With HSE06 with spin–orbit coupling, we obtain for the MgS₁₋ₓTeₓ (x = 0.1875)/MgS₁₋ₓSeₓ (x = 0.6875) heterojunction (substrate: InP(001)) a conduction-band offset (MgS₀.₃₁₂₅Se₀.₆₈₇₅ minus MgS₀.₈₁₂₅Te₀.₁₈₇₅) of -0.133 eV, a valence-band offset (MgS₀.₈₁₂₅Te₀.₁₈₇₅ minus MgS₀.₃₁₂₅Se₀.₆₈₇₅) of 0.510 eV, a calculated band gap E_g of MgS₀.₈₁₂₅Te₀.₁₈₇₅ of 3.28 eV and a calculated band gap E_g of MgS₀.₃₁₂₅Se₀.₆₈₇₅ of 3.65 eV.